When ordered Sn$_{0.1}$Ge$_{0.8}$Si$_{0.1}$ (R3m, rhombohedral) is calculated with HSE06 hybrid DFT, the D(E) averaged from about 0.4 eV below to about 0.4 eV above E$_F$ is 0.021 states/eV per atom.

We ran PET-OMat-S (machine-learned potential) on a neutral Ti-on-Mo antisite defect (next to 8 Mo) in Ti$_2$VMo$_5$ (I4/mmm, tetragonal) (32-atom host supercell, chemical potentials taken from the elemental phases) and found that its E$_{form}$ is 0.21 eV.

We ran r2SCAN+D3(BJ)-ATM+SOC on a 2D sheet of ordered Hf$_{0.5}$Zr$_{0.5}$STe (Cm, monoclinic) (2-layer) and found that its energy of cleavage is 0.28 J m⁻².

When Ge substituting for Bi in Cs4Au2AsBi (Amm2) (1 in 4) is calculated with r2SCAN meta-GGA, the substitution energy is 1.11 eV.